{"compound": "CaCrF6", "space_group": "R-3", "system": "Bi substituting for Ca, 1 in 4", "method": "r2SCAN+rVV10", "substitution energy [eV]": 4.09}
{"compound": "monoclinic KICl2(001) surface", "space_group": "No. 15", "system": "4.3 Å film", "method": "r2SCAN+D3(BJ)-ATM+SOC", "surface energy [J/m²]": 0.13}
{"compound": "In7GaAs8", "space_group": "P2", "system": "Si substituting for As (site 4 of 4), 1 in 16", "method": "GGA-PBEsol", "substitution energy [eV]": 1.32}
{"compound": "tetragonal ScNb2Si2(100) surface", "space_group": "No. 127", "system": "6.9 Å film", "method": "HSE06 hybrid DFT", "density of states within about 0.2 eV of the Fermi level [states/eV per atom]": 0.595}
{"compound": "V2CdBr6", "system": "atomically thin sheet", "method": "HSE06 hybrid DFT", "ionization potential [eV]": 6.49}
{"compound": "Hf3Zr5O4", "space_group": "Imm2", "method": "r2SCAN meta-GGA", "mean distance from Hf to its 3 nearest neighbours [Å]": 2.243}
{"compound": "Co8Ge", "space_group": "I4/mmm", "system": "neutral C interstitial, 27-atom cell", "method": "r2SCAN meta-GGA", "largest shift of a host atom [Å]": 0.128}
{"compound": "orthorhombic Pt6Cu5As(001) surface", "space_group": "No. 71", "system": "17.6 Å film", "method": "r2SCAN meta-GGA", "work function [eV]": 5.12}
{"compound": "YPd2Ga", "space_group": "Pnma", "system": "(100) surface, 10.9 Å film", "method": "r2SCAN meta-GGA", "mean distance to the nearest neighbour [Å]": 2.621, "distance between the film's outermost nuclei [Å]": 9.753, "shortest distance between two atoms [Å]": 2.484}
{"compound": "triclinic CsRb3Li4Si2O8", "space_group": "No. 1", "method": "GGA-PBEsol", "remark": "doubtful", "hole mass (harmonic mean over directions) [m_e]": 3.632}
{"compound": "FrK2H3", "space_group": "P-3m1", "system": "(11-20) surface, 4.1 Å film", "method": "HSE06 hybrid DFT", "distance between the film's outermost nuclei [Å]": 2.702, "shortest distance between two atoms [Å]": 2.584}
{"compound": "rhombohedral Ga5PAs3Sb", "space_group": "No. 160", "system": "Si_As (site 1 of 3), 1 in 12", "method": "HSE06 hybrid DFT", "remark": "doubtful", "net spin moment of the cell [μB]": 0.000, "largest spin moment on one atom [μB]": 0.000}
{"compound": "tetragonal Hf3Ru2Ir(101) surface", "space_group": "No. 123", "system": "9.2 Å film", "method": "HSE06 hybrid DFT", "calculated band gap [eV]": 0.00}
{"compound": "orthorhombic Co6HfZr2Si6", "space_group": "No. 69", "method": "r2SCAN+rVV10", "calculated band gap [eV]": 0.00}
{"compound": "tetragonal WCoNi2(100) surface", "space_group": "No. 139", "system": "7.0 Å film", "method": "vdW-DF2", "remark": "doubtful: it includes the strain energy of another functional's geometry", "surface energy [J/m²]": 2.42}
{"compound": "tetragonal TiRh2Al3(110) surface", "space_group": "No. 123", "system": "8.3 Å film", "method": "SOGGA", "work function [eV]": 4.52}
{"compound": "cubic LiMgN(110) surface", "space_group": "No. 216", "system": "5.3 Å film", "method": "GGA-PBEsol", "surface energy [J/m²]": 1.49}
{"compound": "hexagonal HfMoS2Te2", "space_group": "No. 187", "method": "r2SCAN+rVV10", "density of states within about 0.4 eV of the Fermi level [states/eV per atom]": 0.484}
{"compound": "trigonal CoNi4Cu3", "space_group": "No. 156", "method": "AM05", "density of states within about 0.4 eV of the Fermi level [states/eV per atom]": 1.146, "spin polarisation near the Fermi level [%]": -54.41, "largest spin moment on one atom [μB]": 1.608}
{"compound": "Mg2LaPt2", "space_group": "I4/mmm", "system": "(100) surface, 8.1 Å film", "method": "GGA-PBEsol", "remark": "doubtful", "density of states within about 0.2 eV of the Fermi level [states/eV per atom]": 0.457}
{"compound": "orthorhombic CsMnO4(001) surface", "space_group": "No. 62", "system": "7.9 Å film", "method": "r2SCAN meta-GGA", "ionization potential [eV]": 7.53}
{"compound": "trigonal Hf2ZrS3Se3", "space_group": "No. 157", "system": "atomically thin sheet, 1 layer", "method": "rVV10", "cleavage energy [J/m²]": 0.37}
{"compound": "trigonal K2SiH6", "space_group": "No. 164", "system": "neutral V_Si, 54-atom cell", "method": "GGA-PBEsol", "calculated widest gap near the Fermi level [eV]": 1.512, "calculated gap between filled and empty levels [eV]": 1.512}
{"compound": "zeta′-Au5Sn", "method": "HSE06 hybrid DFT", "density of states within about 0.4 eV of the Fermi level [states/eV per atom]": 0.237}
{"compound": "monoclinic La2PtGa(100) surface", "space_group": "No. 11", "system": "17.1 Å film", "method": "OFR2", "density of states within about 0.2 eV of the Fermi level [states/eV per atom]": 0.975}
{"compound": "rhombohedral Pd2NiGe4(11-20) surface", "space_group": "No. 166", "system": "9.6 Å film", "method": "optPBE-vdW", "remark": "doubtful: it includes the strain energy of another functional's geometry", "surface energy [J/m²]": 0.94}
{"compound": "hexagonal ZrSe2", "space_group": "No. 186", "system": "Sb_Se (site 2 of 2), 1 in 16", "method": "r2SCAN+D3(BJ)", "lattice constant a [Å]": 3.783, "lattice constant c [Å]": 12.60, "mean distance from the doped site to its 3 nearest neighbours [Å]": 2.946, "change in volume per atom [%]": 0.389}
{"compound": "monoclinic Sr4Pd3AuZn4", "space_group": "No. 6", "method": "r2SCAN meta-GGA", "density [g/cm³]": 6.914, "mean distance to the nearest neighbour [Å]": 2.836, "lattice constant a [Å]": 7.527, "lattice constant b [Å]": 4.580, "lattice constant c [Å]": 7.860, "β of the conventional cell [°]": 90.07}
{"compound": "tetragonal Ir3Ni(110) surface", "space_group": "No. 123", "system": "3.8 Å film", "method": "HISS", "calculated band gap [eV]": 0.00}
{"compound": "GaAl2N3", "system": "(010) film, about 14 Å thick ({110} on the underlying cubic axes), with In for the outermost Al", "method": "HSE06 hybrid DFT", "ionization potential [eV]": 5.85}
{"compound": "rhombohedral Fe4CoAl2", "space_group": "No. 166", "method": "PBEsol+DMFT", "largest lasting moment of a d shell in the paramagnet [μB]": 1.835, "largest instantaneous moment of a d shell [μB]": 2.340}
{"compound": "Cd3Se2Te", "space_group": "Imm2", "system": "(100) surface, 13.2 Å film", "method": "DFT-LDA", "electron affinity [eV]": 4.72}